## bare monoclinic ZrO2(-111), reaction Zr(CH3COO)2* + CH3COOH(g) → Zr(CH3COO)3* + H* (on O) at a top Zr atom (originally bonded to 6 O), 1.33 nm² cell
r2SCAN+rVV10 results
remark: not checked against measurements; a state may be metastable
ligand-uptake reaction energy: -1.95 eV

## SnF4(001) facet, reaction SnBr* + F* + HBr(g) → SnBr2* + HF(g) at a top Sn atom (originally bonded to 6 F), cell area 1.65 nm²
RPBE//r2SCAN+rVV10 results
remark: not checked against measurements; a state may be metastable
ligand-uptake reaction energy: 0.64 eV

## HfF4(100) facet, reaction Hf(NH2)2* + F* + NH3(g) → Hf(NH2)3* + HF(g) at a top Hf atom (originally bonded to 6 F), cell area 1.52 nm²
RPBE//r2SCAN+rVV10 results
remark: not checked against measurements
ligand-uptake reaction energy: 1.07 eV

## unpassivated CaO(100) surface, reaction Ca* + CH3OH(g) → Ca(OCH3)* + H* (on O) at a top Ca atom (originally bonded to 5 O), cell area 1.37 nm²
rev-vdW-DF2//r2SCAN+rVV10 results
remark: not checked against measurements
ligand-uptake reaction energy: -0.98 eV

## β-PbF2 (111) surface, reaction Pb(acac)* + F* + Sn(acac)2(g) → Pb(acac)2* + SnF(acac)(g) at a top Pb atom (originally bonded to 7 F), cell area 1.35 nm²
RPBE//r2SCAN+rVV10 results
remark: not checked against measurements; a state may be metastable; may include a rearrangement of the surface
ligand-uptake reaction energy: -0.15 eV

## (111)-oriented bixbyite Y2O3 with a clean surface, reaction YCl3(NH3)* + NH3(g) → YCl3(NH3)2* at a top Y atom (originally bonded to 5 O), cell area 1.94 nm²
HSE06-D3(BJ)//r2SCAN+rVV10 results
remark: not checked against measurements; a state may be metastable
ligand-uptake reaction energy: -0.41 eV

## CoF2(110) facet, reaction Co* + F* + HCl(g) → CoCl* + HF(g) at a top Co atom (originally bonded to 5 F), cell area 1.25 nm²
r2SCAN+rVV10 results
remark: not checked against measurements
ligand-uptake reaction energy: -0.46 eV

## LiF(100), reaction Li* + F* + H2O(g) → Li(OH)* + HF(g) at a top Li atom (originally bonded to 5 F), 1.18 nm² cell
r2SCAN+rVV10 results
remark: not checked against measurements
ligand-uptake reaction energy: 1.01 eV

## NiF2(110), reaction Ni* + F* + HCOOH(g) → Ni(HCOO)* + HF(g) at a top Ni atom (originally bonded to 5 F), 1.20 nm² cell
ωB97M-V//r2SCAN+rVV10 results
remark: not checked against measurements
ligand-uptake reaction energy: -0.81 eV

## bare (0001) face of alpha-phase Al2O3, reaction AlCl3(PEt3)* + PEt3(g) → AlCl3(PEt3)2* at a top Al atom (originally bonded to 3 O), cell area 1.37 nm²
RPBE//r2SCAN+rVV10 results
remark: not checked against measurements; a state may be metastable; crowded by its periodic images
ligand-uptake reaction energy: 0.78 eV

## YF3(010) with one added YF3 unit, reaction YCl* + F* + SiCl4(g) → YCl2* + SiFCl3(g) at the added Y atom (originally bonded to 6 F), cell area 1.66 nm²
r2SCAN+rVV10 results
remark: not checked against measurements
ligand-uptake reaction energy: -0.21 eV

## amorphous AlF3 model, reaction Al(NH3)* + NH3(g) → Al(NH3)2* at a top Al atom (originally bonded to 5 F), cell area 1.39 nm²
HSE06-D3(BJ)//r2SCAN+rVV10 results
remark: not checked against measurements; a state may be metastable; one site of one small amorphous model
ligand-uptake reaction energy: -1.06 eV

## CoCl2(10-14) with one added CoCl2 unit, reaction Co* + Cl* + HI(g) → CoI* + HCl(g) at the added Co atom (originally bonded to 4 Cl), cell area 1.49 nm²
rev-vdW-DF2//r2SCAN+rVV10 results
remark: not checked against measurements; its electronic state is in doubt
ligand-uptake reaction energy: -0.41 eV

## BaF2(111), reaction Ba(py)* + pyridine(g) → Ba(py)2* (py = pyridine) at a top Ba atom (originally bonded to 7 F), 1.48 nm² cell
RPBE//r2SCAN+rVV10 results
remark: not checked against measurements; a state may be metastable
ligand-uptake reaction energy: 0.28 eV

## amorphous HfF4 model, reaction HfH3* + F* + SiH4(g) → HfH4* + SiH3F(g) at a top Hf atom (originally bonded to 6 F), cell area 1.39 nm²
rev-vdW-DF2//r2SCAN+rVV10 results
remark: not checked against measurements; includes a rearrangement of the surface; one site of one small amorphous model
ligand-uptake reaction energy: 0.99 eV

## β-ZrF4(100) decorated with a single ZrF4 unit, reaction Zr(dmae)* + F* + Hdmae(g) → Zr(dmae)2* + HF(g) (dmae = 2-dimethylaminoethoxide) at the added Zr atom (originally bonded to 6 F), cell area 1.54 nm²
rev-vdW-DF2//r2SCAN+rVV10 results
remark: not checked against measurements
ligand-uptake reaction energy: -0.38 eV